DFT results

| compound | space group | system | lab value | functional | remark | result |
|---|---|---|---|---|---|---|
| GaCsS₂-mC16 | - | neutral gallium-site vacancy, 32-atom cell, from the pure elements | - | PBE+D3(BJ) | doubtful: it includes the strain energy of another functional's geometry | formation energy 4.28 eV |
| WZrSi | #46 | - | - | PBEsol | - | cell parameter a 5.106 Å; b lattice parameter 6.242 Å; c-axis length 6.149 Å; D_calc 10.28 g/cm³; average distance from each atom to its closest neighbor 2.611 Å; minimum distance between any two atoms 2.553 Å |
| Pt2GeSi | Pmc21 | - | - | AM05 | - | density of states N(E) averaged over approximately E_F ± 0.4 eV 0.267 states/eV per atom |
| CuI | #156 | two-dimensional (2D) nanosheet, 2 layers | CuI (F-43m): electron affinity 2.1 eV | PBE+D3 | - | CBM depth below vacuum 2.66 eV |
| W3Mo | Immm | - | - | PBEsol | - | cell parameter a 3.147 Å; b lattice parameter 4.456 Å; c-axis length 8.900 Å; D_calc 17.23 g/cm³; average distance from each atom to its closest neighbor 2.725 Å; minimum distance between any two atoms 2.725 Å |
| Be₂Na₂O₃ | #14 | substitutional silver impurity at the sodium site, 1 in 8 | - | r2SCAN | - | substitution energy 3.01 eV |
| MgBe3O4 | P3m1 | - | - | HSE06@PBE | - | computed bandgap 6.44 eV |
| TiBaO₃ | #38 | substitutional chlorine impurity at the oxygen site (next to 2 Ti), 8.33% Cl | - | PBE | - | cell parameter a 4.367 Å; b lattice parameter 5.705 Å; c-axis length 5.707 Å; average of the 2 shortest interatomic distances from the doping site 2.442 Å; change in average atomic volume 6.052 % |
| Sc₅YN₆ | #164 | substitutional titanium impurity at the scandium site (site 3 of 3), 1 in 15 | - | PBEsol | - | cell parameter a 3.195 Å; c-axis length 15.67 Å; average of the 6 shortest interatomic distances from the doping site 2.158 Å; change in average atomic volume -1.267 % |
| BN | #42 | two-dimensional (2D) nanosheet, 2 layers | - | r2SCAN+rVV10 | - | VBM depth below vacuum 5.98 eV |
| WGeSi | I4mm | (100) surface, 6.6 Å film | - | LDA | - | electron work function 5.09 eV |
| WTi₃CN | #5 | - | - | PBE+rVV10L | - | density of states N(E) averaged over approximately E_F ± 0.4 eV 0.513 states/eV per atom |
| Sn₄RuMg | #140 | neutral ruthenium antisite on the magnesium site, 24-atom cell | - | PBEsol | - | density of states N(E) averaged over approximately E_F ± 0.4 eV 0.342 states/eV per atom |
| (10-10)-oriented HfN surface | #194 | 10.9 Å film | - | PBE | - | average distance from each atom to its closest neighbor 2.228 Å; slab thickness between the outermost nuclei 9.566 Å; minimum distance between any two atoms 2.181 Å |
| PbSiCTe | - | neutral tellurium antisite on the lead site in a sheet, 36-atom cell | - | HSE06 | doubtful | CBM depth below vacuum 3.14 eV |
| InBr | Cmcm | sheet, 1 layer | - | rev-vdW-DF2 | - | CBM depth below vacuum 2.67 eV |